Simulation summary

Compound & Space group & System & Method & r2SCAN+U BTE mode-averaged phonon linewidth normalized by frequency at 600 K [%] & Proportion of κ_lat due to intermode phonon tunnelling at 600 K (Boltzmann transport, r²SCAN+U) [%] \\
\hline
SrV2O5 & Pmmn & temperature: 600 & Boltzmann equation in r²SCAN+U & 3.30 & 10.88 \\